Calculated properties

- AlAs2In3Sb2 (space group Fmm2): LDA mixing energy relative to In2AsSb and Al2AsSb in the P-4m2 structure 1.715 meV per atom